Simulation summary

[HSEsol] In2STe(100) slab [Pmn21], 4.3 Å slab: VBM depth below vacuum = 6.0 eV